DFT results

At the r²SCAN level, a (0001) slab of Ir₃Rh intermetallic (P6₃/mmc) (film thickness 11.0 Å) shows an average nearest-neighbor distance of 2.692 Å, a z_max − z_min of the slab's atomic positions of 8.837 Å and a shortest interatomic contact of 2.687 Å.

At the PBEsol level, a (101̄1) slab of tantalum indium selenide Ta₃In₂Se₆ (R32) (film thickness 15.1 Å) shows an average nearest-neighbor distance of 2.634 Å, a z_max − z_min of the slab's atomic positions of 14.54 Å and a shortest interatomic contact of 2.451 Å.

According to HSE06, a (010) slab of strontium tin sulfide SrSnS₂ (Cm) (film thickness 8.8 Å) has an average nearest-neighbor distance of 2.675 Å, a z_max − z_min of the slab's atomic positions of 5.881 Å and a shortest interatomic contact of 2.536 Å.

At the HSE06 level, a (112̄0) slab of sodium magnesium copper fluoride NaMgCuF₆ (P312) (film thickness 10.3 Å) (remark: doubtful: the run may have ended in a false, metastable or unconverged electronic or spin state) shows an average nearest-neighbor distance of 1.888 Å and a shortest interatomic contact of 1.740 Å.

According to r²SCAN, a (110) slab of Nb₂Co₃Cu intermetallic (Ama2) (film thickness 8.5 Å) has an average nearest-neighbor distance of 2.442 Å, a z_max − z_min of the slab's atomic positions of 7.647 Å and a shortest interatomic contact of 2.257 Å.

According to r²SCAN, Mn₂GeSe₄(101) (I4̄2m) (film thickness 15.2 Å) (remark: not the ground state) has an average nearest-neighbor distance of 2.404 Å, a z_max − z_min of the slab's atomic positions of 14.39 Å and a shortest interatomic contact of 2.306 Å.

According to PBEsol, a (112̄0) slab of titanium silver telluride Ti₃AgTe₆ (R3̄) (film thickness 9.8 Å) has an average nearest-neighbor distance of 2.690 Å, a z_max − z_min of the slab's atomic positions of 9.182 Å and a shortest interatomic contact of 2.588 Å.

At the PBEsol level, a (100) slab of rubidium silver niobium selenide Rb₂AgNbSe₄ (Fddd) (film thickness 4.5 Å) shows an average nearest-neighbor distance of 2.677 Å, a z_max − z_min of the slab's atomic positions of 4.360 Å and a shortest interatomic contact of 2.373 Å.

At the r²SCAN level, a (0001) slab of PdCu₃ intermetallic (P6₃/mmc) (film thickness 8.4 Å) shows an average nearest-neighbor distance of 2.560 Å, a z_max − z_min of the slab's atomic positions of 6.300 Å and a shortest interatomic contact of 2.546 Å.

At the r²SCAN level, a (112̄0) slab of Mg₃Y₂Au₄ intermetallic (P3̄m1) (film thickness 9.5 Å) shows an average nearest-neighbor distance of 2.794 Å, a z_max − z_min of the slab's atomic positions of 7.283 Å and a shortest interatomic contact of 2.635 Å.

According to r²SCAN, the (110) surface of TiCo2Al3 (P4/mmm) (7.9 Å film) has an average nearest-neighbor distance of 2.474 Å, a z_max − z_min of the slab's atomic positions of 6.077 Å and a shortest interatomic contact of 2.408 Å.

According to r²SCAN, CuTeSe(001) (P2₁3) (film thickness 6.3 Å) has an average nearest-neighbor distance of 2.530 Å, a z_max − z_min of the slab's atomic positions of 4.709 Å and a shortest interatomic contact of 2.478 Å.

At the r²SCAN level, a (100) slab of Rh₃Pt intermetallic (I4/mmm) (film thickness 5.7 Å) shows an average nearest-neighbor distance of 2.652 Å, a z_max − z_min of the slab's atomic positions of 3.701 Å and a shortest interatomic contact of 2.645 Å.

At the r²SCAN level, a (100) slab of WMo₁₀ intermetallic (C2/m) (film thickness 4.8 Å) shows an average nearest-neighbor distance of 2.542 Å, a z_max − z_min of the slab's atomic positions of 4.113 Å and a shortest interatomic contact of 2.487 Å.

According to r²SCAN, the (11-20) surface of Co2AuCu3Sn6 (P312) (10.6 Å film) has an average nearest-neighbor distance of 2.549 Å, a z_max − z_min of the slab's atomic positions of 9.182 Å and a shortest interatomic contact of 2.497 Å.

According to r²SCAN, the (110) surface of InSnBi (F-43m) (12.9 Å film) has an average nearest-neighbor distance of 3.140 Å, a z_max − z_min of the slab's atomic positions of 10.79 Å and a shortest interatomic contact of 3.097 Å.

At the HSE06 level, the (001) surface of KCuS (Pnma) (6.2 Å film) shows an average nearest-neighbor distance of 2.513 Å, a z_max − z_min of the slab's atomic positions of 3.968 Å and a shortest interatomic contact of 2.159 Å.

According to r²SCAN, ZrCuSiP(100) (P4/nmm) (film thickness 5.3 Å) has an average nearest-neighbor distance of 2.431 Å, a z_max − z_min of the slab's atomic positions of 3.623 Å and a shortest interatomic contact of 2.269 Å.

According to r²SCAN, the (001) surface of HfCrAl4 (Pmma) (19.7 Å film) has an average nearest-neighbor distance of 2.564 Å, a z_max − z_min of the slab's atomic positions of 17.48 Å and a shortest interatomic contact of 2.353 Å.

At the r²SCAN level, a (100) slab of barium copper silicide BaCu₂Si (Pmmn) (film thickness 12.5 Å) shows an average nearest-neighbor distance of 2.582 Å, a z_max − z_min of the slab's atomic positions of 11.58 Å and a shortest interatomic contact of 2.349 Å.

At the r²SCAN level, a (100) slab of cobalt palladium silicide CoPdSi (P4/nmm) (film thickness 10.5 Å) shows an average nearest-neighbor distance of 2.294 Å, a z_max − z_min of the slab's atomic positions of 9.049 Å and a shortest interatomic contact of 2.215 Å.

At the r²SCAN level, a (112̄0) slab of Nb₄W₂Mo₃ intermetallic (P3̄m1) (film thickness 4.5 Å) shows an average nearest-neighbor distance of 2.596 Å, a z_max − z_min of the slab's atomic positions of 2.274 Å and a shortest interatomic contact of 2.510 Å.

At the r²SCAN level, a (101̄0) slab of Mg₅Zn intermetallic (R32) (film thickness 4.6 Å) shows an average nearest-neighbor distance of 2.871 Å, a z_max − z_min of the slab's atomic positions of 3.467 Å and a shortest interatomic contact of 2.753 Å.

At the r²SCAN level, Nb₃As₂P(010) (Imm2) (film thickness 10.2 Å) shows an average nearest-neighbor distance of 2.528 Å, a z_max − z_min of the slab's atomic positions of 8.777 Å and a shortest interatomic contact of 2.411 Å.